{"formula": "Si0.5Ge0.5(100)-(2×1), with one Cl on each dimer atom", "case": "In atom (in CH3In; bonded to C, and to Cl and Si of the surface) of reacted InMe3 (split into CH3ClIn (with Cl from the slab, on Si) and C2H6 (with no bond to the surface)), coverage 0.82 per nm²", "xc": "r2SCAN+rVV10", "remark": "one random arrangement of the alloy; other products may be lower", "In–C bond length [Å]": 2.14, "In(adsorbate)-Cl(surface) bond distance [Å]": 2.37, "In(adsorbate)-Si(surface) bond distance [Å]": 2.62, "Δz above the uppermost heavy atom of the adsorbate-free surface [Å]": 0.7}